Computed values

In7S10 in R32
functional: r2SCAN+rVV10
hole mass (in the ab plane): 6.2 m_e
hole mass (along c): 6.1 m_e

rhombohedral RbTcF6 in R-3m
functional: r2SCAN
hole mass (in the ab plane): 9.7 m_e
hole mass (along c): 14 m_e

orthorhombic Cs2SiP2 in Ibam
functional: r2SCAN+rVV10
hole mass (along c): 0.45 m_e
hole mass (along b): 1.4 m_e
hole mass (along a): 1.9 m_e

Ag2SiTe3 in Cc
functional: r2SCAN+rVV10
hole mass (at 8° from the normal to the ab plane): 0.22 m_e
hole mass (along b): 0.94 m_e
hole mass (at 8° from a): 2.9 m_e

tetragonal BaMgAsF in P4/nmm
functional: r2SCAN
hole mass (in the ab plane): 0.53 m_e

tetragonal Ba2Ag2TeSeF2 in P4mm
functional: r2SCAN
hole mass (in the ab plane): 0.52 m_e

orthorhombic Cr3O8 in Pnnm
functional: r2SCAN+U
hole mass (along c): 0.92 m_e
hole mass (along b): 6.7 m_e
hole mass (along a): 8.2 m_e

tetragonal FrF2 in I4/mmm
functional: r2SCAN
hole mass (in the ab plane): 20 m_e
hole mass (along c): 7.7 m_e